DFT results

Calculations on an In DB (neighbors: 2 As, 1 O) near the HfO2/InAs(001) interface (In-terminated InAs) (0.3 Å into the InAs from interface 1, the upper cation-terminated (001) face of InAs against HfO2, total charge 0, reaction: In• + HCl → In-Cl + H) with r2SCAN+rVV10 (remark: one path at one site in one model; not checked against measurements) yield a reaction energy ΔEr with non-interacting reactants and non-interacting products of 0.76 eV.

With LAK on r2SCAN geometries, we obtain for an In atom (bonded to 6 O; 3.15 Å from the defect) at interstitial H (charge -1; as H on metal; nearest metals In at 1.8 Å, In at 1.9 Å, Zn at 3.0 Å, In at 3.2 Å and Ga at 3.2 Å) in amorphous indium gallium zinc oxide with an atomic ratio of In:Ga:Zn = 3:2:1 (remark: such values missed their lab check, which had only other elements; a learned potential made the glass; usually not the lowest form at this charge; includes a lasting rearrangement of the glass) a ¹¹⁵In C_Q of 145 MHz.

Calculations on an adsorbed Sn_6 cluster on the clean (001) surface of C54-type TiSi2 (lowest form found, unreacted with the surface) with GGA-PBEsol (remark: the same calculation in r2SCAN+rVV10 missed its lab check; rests on an intact structure that is metastable against reacting with the surface; the thin slab distorts; the surface is metastable, as it has a lower form) yield a detachment energy of one atom to an isolated adatom of 0.05 eV and an E_3 + E_3 − EN (adsorbed clusters, N the total number of atoms) of 0.28 eV.

With rev-vdW-DF2, we obtain for HI* → H* + I* on F-precovered Ru(0001) (11.8 F/nm²) (1.02 nm² cell) (remark: this method missed its lab check on clean surfaces' barriers) an ETS − EIS, with the adsorbed reactant as initial state of 0.56 eV and an activation energy of the reverse reaction from the separately adsorbed products of 1.46 eV.

Calculations on an O atom (of a hydroxyl; neighbours Zn at 2.08 Å (which has 4 O), In at 2.17 Å (6 O), Zn at 2.21 Å (6 O); H at 0.972 Å; 0.97 Å from the defect) at interstitial H (charge +1; as a hydroxyl; nearest metals Zn at 2.5 Å, In at 2.6 Å, Zn at 2.7 Å, Ga at 2.9 Å and Zn at 2.9 Å) in amorphous indium gallium zinc oxide with an atomic ratio of In:Ga:Zn = 2:1:1 with HSE06 ΔSCF on r2SCAN geometries (remark: a learned potential made the glass; includes a lasting rearrangement of the glass; without the cell's charged background, about 0.2 eV higher per unit of positive charge) yield an O 1s XPS binding energy shift vs. the mean over O atoms in the defect-free film of 1.83 eV.

Calculations on the gas-phase ion-pair formation e⁻ + GeH2(NMe2)2 → GeH2(NMe2)⁻ + NMe2⁺ (rearranged) + e⁻ with PBE0-D3(BJ)//ωB97X-D3(BJ) (remark: not checked against measurements) yield a thermodynamic threshold energy at 0 K of 7.28 eV.

With LAK on r2SCAN geometries, we obtain for an O atom (bonded to 3 Ga at 1.81 to 2.00 Å) in amorphous Ga-Zn-O with Ga:Zn = 5:1 (defect-free, quenched sample 8) (remark: such values missed their lab check; a learned potential made the glass) a ¹⁷O quadrupolar coupling constant C_Q of 4.67 MHz.

Calculations on an O atom (neighbours Zn at 1.88 Å (which has 4 O), In at 2.02 Å (5 O), In at 2.08 Å (6 O); 3.49 Å from the defect) at an O vacancy (charge +2; the missing O was bonded to 4 In; nearest metals In at 2.3 Å, In at 2.7 Å, In at 2.7 Å, In at 2.9 Å and In at 3.5 Å) in amorphous In-Zn-O with In:Zn = 5:1 (1 eV broadening, energy scale calibrated to ZnO's measured peak) with r2SCAN with half a core hole (remark: such values missed their lab check; a learned potential made the glass; includes a lasting rearrangement of the glass) yield an O K-edge onset energy (σ = 0.25 Mb) of 531.18 eV, a normalized first moment of the O K-edge XAS spectrum over 528–548 eV of 538.85 eV, an O K-edge XAS peak position (1st of 5 peaks) of 533.5 eV, an O K-edge NEXAFS peak energy (2nd peak out of 5) of 535.9 eV, an energy of the 3rd of 5 peaks in the O K-edge XAS spectrum of 537.6 eV and a position of the 4th of 5 absorption peaks at the O K edge of 542.4 eV.

With r2SCAN with semicore states, we obtain for an O atom (bonded to 2 Ga and 1 Zn at 1.84 to 1.97 Å) (the lower in coupling of 2 such) in amorphous Ga-Zn-O with Ga:Zn = 2:1 (defect-free, quenched sample 6) (remark: such values missed their lab check; a learned potential made the glass) a ¹⁷O quadrupolar coupling constant C_Q of 5.12 MHz.

Calculations on the surface reaction Al(CH3)3(a) → Al(CH3)2(a) + CH3(a) on Al-terminated Al3Ta(110) with Br preadsorbed at 7.2 atoms nm⁻² (1.4 nm² cell) with RPBE//rev-vdW-DF2 (remark: the surface itself rearranges; the layer rearranges into a lower form than its reference; the layer has a lower arrangement that the search missed; counts from the reactant's rearranged layer; may include a further rebuilding of the surface; the reactant is unbound in this method, so this means little) yield an ETS − EIS, with the adsorbed reactant as initial state of 0.46 eV.

Calculations on an O-vacancy–F complex near the interface of SiO2 on the basal polar faces of 4H-SiC (3.1 Å into the amorphous SiO2 from interface 1, the Si face, (0001), of 4H-SiC against SiO2) with HISS (remark: one site in one model; not checked against measurements) yield a passivation reaction energy referenced to F2 molecules, with the Fermi level at midgap of 4H-SiC (negative = exothermic) of -5.04 eV and a passivation energy using HF, liberating 1/2 H2, negative when exothermic, with EF at gap centre of 4H-SiC of -2.00 eV.

With r²SCAN, we obtain for a nitrogen dangling bond with three Ga neighbours plus an added F atom, near the interface of SiO2 grown on the polar faces of GaN (1.1 Å into the GaN from interface 2, the N face, (000-1), of GaN against SiO2) (remark: one site in one model; the site was built around H, so may be tight; a lower structure may be missing; a nearby site is lower; a lower state of another sort isn't counted; not checked against measurements) a dissociation energy for release of a free F atom, defect charge q = 0 in both initial and final states of 1.61 eV and a binding energy of F in the p-type limit (EF at the GaN VBM, free-atom reference, positive if bound) of 1.61 eV.

Calculations on the reaction Si2H6* → SiH3SiH2* + H* on Co/Si-terminated CoSi(100) precovered with 4.3 PF3 per nm² (1.17 nm² cell) with optB88-vdW//rev-vdW-DF2 (remark: not checked against measurements) yield a ΔE of reaction with adsorbates at infinite separation of 0.20 eV.

Calculations on a Si atom (bonded to 2 H, and to O and Hf of the surface) of intact adsorbed SiH2 on hydroxylated m-HfO2(-111) with terminal and bridging OH coverages of 2.3 and 2.3 nm⁻² (coverage 0.76 per nm²) with PBEsol ΔSCF on r2SCAN+rVV10 geometries (remark: not checked against measurements) yield a shift in Si 2p3/2 core ionisation energy relative to silicon attached to 2 H in SiH2 gas of -3.48 eV.

Calculations on the reaction (Cp)* → cyclo[CCHCHCHCH]* + H* on Sc/Si-terminated ScSi(010) (axes c < a < b) with optB88-vdW//rev-vdW-DF2 (remark: the same calculation in rev-vdW-DF2 missed its lab check) yield an ETS − EIS, with the adsorbed reactant as initial state of 1.62 eV.

With r2SCAN-D4/SMD//B3LYP-D4, we obtain for the cleavage of the Ge–O bond by HF in water for the Ge(OH)3-OGe(OH)3 cluster model of GeO2 (2 further explicit waters, etchant at 1 mol/L, associative path) (remark: this method missed its lab check; the change with temperature is unreliable) a lg(k/s⁻¹) per bond from Eyring theory at 80 °C and c(etchant) = 1 mol/L of 6.9.